rock-salt HfN (Fm-3m), at 6 GPa
functional: PBEsol
lattice constant a: 4.467 Å
density: 14.34 g/cm³
mean distance to the nearest neighbour: 2.234 Å
shortest distance from Hf to its first shell of neighbours: 2.234 Å
longest distance from Hf to its first shell of neighbours: 2.234 Å
change in volume: -1.961 %
observed: HfN (NaCl type, Fm-3m) at ambient pressure: density 13.8 g/cm³ (X-ray density); HfN (cF8, Fm-3m) at ambient pressure: a = 4.53 Å (powder, made by milling Hf in nitrogen)

orthorhombic PdNi3GeSi (Pmma), at 6 GPa
functional: PBE
lattice constant a: 4.955 Å
lattice constant b: 3.674 Å
lattice constant c: 8.048 Å
density: 8.688 g/cm³
mean distance to the nearest neighbour: 2.369 Å
shortest distance from Pd to its first shell of neighbours: 2.410 Å